Simulation summary

NiTi₂(PO₄)₃ (R3̄c, #167)
functional: r²SCAN+U
300 K effective density of valence-band states N_V: 3.9e+20 cm⁻³
ΔE to next VB (same spin): 0.00 eV
energy spacing ΔE between the α- and β-spin valence-band tops: 2.77 eV

Tl₂BaFe₃F₁₂ (C2/m, #12)
functional: r²SCAN+U
300 K effective density of valence-band states N_V: 1.1e+21 cm⁻³
ΔE to next VB (same spin): 2.27 eV
energy spacing ΔE between the α- and β-spin valence-band tops: 1.58 eV

CrP2O7 (P21/c)
functional: r²SCAN+U
300 K effective density of valence-band states N_V: 4e+20 cm⁻³
ΔE to next VB (same spin): 0.00 eV
energy spacing ΔE between the α- and β-spin valence-band tops: 0.44 eV

RbK₂Np₃S₈ (Cm, #8)
functional: r²SCAN+rVV10
300 K effective density of valence-band states N_V: 1.8e+20 cm⁻³
ΔE to next VB (same spin): 0.04 eV
energy spacing ΔE between the α- and β-spin valence-band tops: 0.62 eV

Li₂PbNpBr₈ (P1̄, #2)
functional: r²SCAN+rVV10
300 K effective density of valence-band states N_V: 4.6e+19 cm⁻³
ΔE to next VB (same spin): 0.19 eV
energy spacing ΔE between the α- and β-spin valence-band tops: 0.20 eV

Ni2MnGeO6 (R3)
functional: r²SCAN+U
300 K effective density of valence-band states N_V: 1.9e+20 cm⁻³
ΔE to next VB (same spin): 0.00 eV
energy spacing ΔE between the α- and β-spin valence-band tops: 0.82 eV

CsPuTe₂ (R3̄m, #166)
functional: r²SCAN+rVV10
300 K effective density of valence-band states N_V: 4.9e+18 cm⁻³
ΔE to next VB (same spin): 0.67 eV
energy spacing ΔE between the α- and β-spin valence-band tops: 1.08 eV

Ag₂Mn₃V₃O₁₂ (C2/c, #15)
functional: r²SCAN+U
300 K effective density of valence-band states N_V: 2.8e+20 cm⁻³
ΔE to next VB (same spin): 0.00 eV
energy spacing ΔE between the α- and β-spin valence-band tops: 0.67 eV

NaTl2MnCl6 (I4/m)
functional: r²SCAN+U+rVV10
300 K effective density of valence-band states N_V: 8.4e+19 cm⁻³
ΔE to next VB (same spin): 0.00 eV
energy spacing ΔE between the α- and β-spin valence-band tops: 0.04 eV

LiNpSnCl6 (P-31c)
functional: r²SCAN+rVV10
300 K effective density of valence-band states N_V: 7.8e+20 cm⁻³
ΔE to next VB (same spin): 0.00 eV
energy spacing ΔE between the α- and β-spin valence-band tops: 1.35 eV

GdBi₃V₄O₁₆ (C222, #21)
functional: DFT (r2SCAN)
300 K effective density of valence-band states N_V: 1.5e+20 cm⁻³
ΔE to next VB (same spin): 0.08 eV
energy spacing ΔE between the α- and β-spin valence-band tops: 0.01 eV

BaSr₂MnBr₈ (P2/m, #10)
functional: r²SCAN+U+rVV10
300 K effective density of valence-band states N_V: 1.1e+20 cm⁻³
ΔE to next VB (same spin): 0.06 eV
energy spacing ΔE between the α- and β-spin valence-band tops: 0.22 eV

Rb₂Mn₃Br₈ (R3̄m, #166)
functional: r²SCAN+U+rVV10
300 K effective density of valence-band states N_V: 9e+19 cm⁻³
ΔE to next VB (same spin): 0.03 eV
energy spacing ΔE between the α- and β-spin valence-band tops: 0.62 eV

Ba₂EuPaO₆ (P2₁/c, #14)
functional: DFT (r2SCAN)
300 K effective density of valence-band states N_V: 1.2e+20 cm⁻³
ΔE to next VB (same spin): 0.00 eV
energy spacing ΔE between the α- and β-spin valence-band tops: 0.71 eV

Fr2RbGdCl6 (Fm-3m)
functional: r²SCAN+rVV10
300 K effective density of valence-band states N_V: 1.1e+21 cm⁻³
ΔE to next VB (same spin): 0.00 eV
energy spacing ΔE between the α- and β-spin valence-band tops: 0.00 eV

RbLiMoCl₆ (C2, #5)
functional: r²SCAN+U+rVV10
300 K effective density of valence-band states N_V: 1.3e+20 cm⁻³
ΔE to next VB (same spin): 0.10 eV
energy spacing ΔE between the α- and β-spin valence-band tops: 0.72 eV